formula; symmetry; functional; remark; magnetic moment per atom [Bohr magnetons per atom]
NaLaSn; Pnma; DFT-r2SCAN; -; 0.00
rhombohedral Pu3Hf6C5; R-3m, #166; DFT-PBE; -; 0.00
monoclinic Li3Mn2BeP3; Cm, #8; r2SCAN+rVV10; -; 0.00
KCaSb; P4/nmm; r2SCANh; -; 0.00
orthorhombic CaAlO(BO3); Ccc2, #37; DFT-r2SCAN; -; 0.00
ZrVAs; I4/mmm; DFT-PBE; -; 0.00
rhombohedral Na3In3Te2Se4; R3m, #160; DFT-PBEsol; -; 0.00
zavaritskite (bismuth oxyfluoride); -; r2SCAN+rVV10; -; 0.00
Ta3Ni5; P4/mmm; DFT-r2SCAN; -; 0.12
tetragonal Li2ZnCr2O8; P-4, #81; DFT-PBE; -; 0.00
BaSm2CoO5; Immm; r2SCAN+U; 4f moments left out; 0.00
tetragonal LiAl(CO3)2; I-42d, #122; DFT-HSE06; -; 0.00
TaNbNi2B2; Pmc21; DFT-PBE; -; 0.00
tetragonal Mg2VO4; I4_1/amd, #141; r2SCAN+U; the magnetic order is undecided; 0.14
gamma-silver tungstate; Fd-3m, #227; r2SCAN+rVV10; -; 0.00
orthorhombic KB2PO6; Ama2, #40; DFT-r2SCAN; -; 0.00
orthorhombic Cr2MnFe2B2; Amm2, #38; DFT-r2SCAN; -; 1.07
SrNi2O4Br; P21/m; r2SCAN+rVV10; the magnetic order is undecided; 0.12
orthorhombic K2HfCd3As4; C222, #21; r2SCAN+rVV10; -; 0.00
BaSrHg2O4; R-3m; DFT-HSE06; -; 0.00
Cr2Os3O10; P42/mnm; r2SCAN+U; -; 0.21
BaS; Cmcm; r2SCAN+rVV10; -; 0.00
mu-Mo6Co7; -; DFT-PBE; -; 0.16
tetragonal LaBi2O4Cl; P4/mmm, #123; DFT-PBE; -; 0.00